Compound & Space group & Method & Field gradient Vzz (Tl) [×10²¹ V/m²] & Field gradient's asymmetry (Tl) & Field gradient Vzz (Cu) [×10²¹ V/m²] & Field gradient's asymmetry (Cu) & Quadrupole coupling size (Cu) [MHz] & Highest NQR line (Cu) [MHz] \\
\hline
TlCuPaTe4 & P21/m & r²SCAN+rVV10 & -8.36 & 0.53 & -3.12 & 0.36 & 16.6 & 8.46 \\